{"formula": "perovskite (SrTiO₃)_8 containing 4 substitutional Ba at Sr positions", "case": "one quasi-random cell, (111) film at +2% biaxial strain, space group Cc, pseudocubic axes a ≤ b ≤ c", "xc": "PBEsol", "remark": "not checked against measurements; for one orientation of the dopants", "lattice constant a [Å]": 3.979, "lattice constant b [Å]": 3.985, "lattice constant c [Å]": 3.985, "volume per formula unit [Å³]": 63.17, "mean bond angle at the anions that join octahedra [degrees]": 171.4, "largest deviation of a cell angle from 90° [degrees]": 1.1}